{"compound": "Sr4GeN4(011) surface", "space_group": "C2/c", "method": "DFT-r2SCAN", "remark": "perhaps lowered by a distortion", "surface energy σ [J m⁻²]": 0.7}
{"compound": "Ti5Mn7(11-22) surface", "space_group": "P-3m1", "method": "DFT-r2SCAN", "electron work function [eV]": 3.9}
{"compound": "cristobalite-type GeO2", "space_group": "P41212", "system": "As-on-Ge substitution", "method": "the study of a defect in HSE06 (with r²SCAN's lattice and size correction)", "HSE06 acceptor ionisation energy of the defect, measured from the top of the valence band [eV]": 4.13, "distance of the deepest charge transition level from the closer band edge, calculated with HSE06 [eV]": 1.40, "HSE06 arsenic donor ionization energy [eV]": 1.40}
{"compound": "V4Mo3Al", "space_group": "P4/mmm", "method": "DFT-r2SCAN", "net magnetization [μB per atom]": 0.0}
{"compound": "TaWB2", "space_group": "Amm2", "method": "DFT-r2SCAN", "elongation of the equilibrium crystal habit": 1.03, "degree of flatness of the equilibrium particle shape": 1.01, "largest {hkl} Wulff area fraction [%]": 59, "area-weighted mean surface energy from the Wulff construction [J m⁻²]": 2.905, "E_f of a 5 nm nanoparticle [eV atom⁻¹]": -0.388, "ECS sphericity": 0.92}
{"compound": "InAlN2", "space_group": "Pmc21", "system": "Mg-on-Al substitution", "method": "r²SCAN, against HSE06's band edges", "defect acceptor level above the valence band edge [eV]": 0.44, "deepest defect energy level (above the VBM or below the CBM, whichever is closer) [eV]": 0.44}
{"compound": "Ba2CdGe2O7", "space_group": "P-421m", "method": "r²SCAN+rVV10", "V/N [Å³ per atom]": 17}
{"compound": "ZrAuAl2(111) surface", "space_group": "P4/mmm", "method": "DFT-r2SCAN", "electron work function [eV]": 4.2}